Compound, Space group, Functional, Result
Y5Ir2Ge, "I4/mcm, #140", r2SCAN, worst-axis ρ_0λ 24.1 ×10⁻¹⁶ Ω m²
manganese(III) fluoride (MnF3), "P4/m, #83", r2SCAN+U, shortest Mn–F distance 1.82 Å
ordered YSb0.8As0.2, "I4/mmm, #139", r2SCAN+rVV10, V_zz(As) -3.72 ×10²¹ V/m²; As-site field-gradient asymmetry parameter 0.00; magnitude of the As quadrupole coupling constant 28.0 MHz; highest zero-field quadrupole resonance frequency of the As nuclei 14.0 MHz
HfTi4Sn, "P6/mmm, #191", r2SCAN, occupation n_5p per Sn atom 3.2; band center ε_5p − E_F of occupied Sn states -3.14 eV
ScTiIr2, "P4/mmm, #123", r2SCAN, DOS at the Fermi level 0.88 per eV per atom
C15H17NO3, "P21, #4", r2SCAN+rVV10, theoretical density 1.34 g/cc
Ru2AlGe, P4/mmm, r2SCAN, bare intraband plasma frequency ħω_p 6.64 eV; lowest bare plasma energy over all polarisations 6.34 eV; lowest-energy plasmon 1.66 eV; optical transparency window width ΔE above the plasmon 0.00 eV; solar absorptance of an opaque sample 44 %; light transmittance τ_v of a 10 nm layer 41 %
BaRh5As3, "Cmcm, #63", r2SCAN, 5d-projected local density of states at the Fermi level per eV per barium atom 0.18; 4d-projected local density of states at the Fermi level per eV per rhodium atom 0.57; 4s-projected local density of states at the Fermi level per eV per arsenic atom 0.020; 4p-projected local density of states at the Fermi level per eV per arsenic atom 0.24
V2Rh3Ge, "Cmmm, #65", r2SCAN, DOS at the Fermi level 0.45 per eV per atom
copper(III) oxide (Cu2O3), "Ia-3, #206", r2SCAN, V_zz(O) -8.07 ×10²¹ V/m²; O-site field-gradient asymmetry parameter 0.60; magnitude of the O quadrupole coupling constant 5.00 MHz; highest zero-field quadrupole resonance frequency of the O nuclei 1.41 MHz
RbCdRhF6, "Imma, #74", r2SCAN, electron effective mass along the a axis 0.69 m₀; electron m* (∥ c) 23 m₀; electron effective mass along b 29 m₀
C28H30N4NiO8, "P-1, #2", r2SCAN+rVV10, magnetic moment at the Ni site 1.66 μB